Computed values

formula, space group, method, remark, energy of mixing from InAs and GaAs in the P42/mnm structure [meV/atom]
ordered In0.75Ga0.25As, Amm2, HSE12s+SOC, doubtful: it includes the strain energy of another functional's geometry, 17.35
ordered In0.5Ga0.5As, Cmmm, DFT-PBEsol, -, 12.29